* Hf2LaNaO6 [#121]: mBJ calculated direct gap Eg,dir 4.239 eV
* Ge6SiC3 [#160]: LAK (remark: doubtful: it includes the strain energy of another functional's geometry) formation energy per atom 0.51 eV atom⁻¹
* ZnBi2SnO6 [Cm]: DFT-PBEsol effective mass of electrons 0.53 m_0
* ordered Ge0.375Si0.625 [#8], at 2 GPa: DFT-r2SCAN longest Ge–X distance (X = first-shell neighbor) 2.425 Å, relative change in volume ΔV/V0 -2.133 %
* AlGa2As3 [#119]: GW (G0W0 from PBE) calculated band gap Eg 1.41 eV
* Cu3Au-type Zn3Mn: DFT-PBE (remark: not the ground state) net magnetic moment μ 0.69 μ_B/atom
* Na3Pb2 [C2/m], +4.5% shear strain between [001] and [010]: PET-OMat-S (machine-learned potential) ΔE vs. the undeformed cell 1.534 meV per atom, shearing stress 0.362 GPa
* ordered GaP0.75As0.25 [#38]: HSE06@PBE calculated band gap Eg 1.91 eV [observed: GaP0.75As0.25 (alloy, F-43m): band gap 2.12 eV (300 K, indirect, single-crystal epitaxial film, optical measurement)]
* CuNi [#12], ε_[010] = +1.2%, uniaxial: CHGNet 0.3.0 (machine-learned potential) ΔE vs. the undeformed cell 0.626 meV per atom, uniaxial tensile stress (negative in compression) 1.384 GPa
* SnGaScMgN4 [#6]: PET-OMat-S (machine-learned potential) bulk modulus B 129 GPa
* BiTaSc2N4 [#187], ε_[1-100] = +3%, uniaxial: DFT-PBE lattice constant a 3.254 Å, lattice parameter c 11.17 Å, ρ 8.858 g/cm3, average nearest-neighbor distance ⟨dNN⟩ 2.260 Å, minimum first-shell coordination distance d_min of Ta 2.241 Å, longest Ta–X distance (X = first-shell neighbor) 2.312 Å
* ordered Sr0.5Ca0.5HfO3 [#123]: PBE0@PBE calculated direct gap Eg,dir 6.361 eV